{"compound": "Na2Si2O5 glass", "system": "reaction Na-O + NH3 → Na-NH2 + H-O of one molecule with one Na-O bond, at one 2.33 Å bond picked as typical, with the attacked Na bonded to 5 O, and the leaving O to 1 Si and 3 Na at angles of 94°, 101° and 113° to the bond, with the molecule beside it, before it reacts", "method": "r2SCAN+rVV10", "remark": "a learned potential made the glass; other bonds change too", "d(Na–O) between the attacked and leaving atoms [angstrom]": 2.25, "separation between the Na under attack and the incoming molecule's N [angstrom]": 2.66, "distance between the N of the molecule and the transferred H [angstrom]": 1.03, "separation between the departing oxygen and the hydrogen being transferred [angstrom]": 4.28}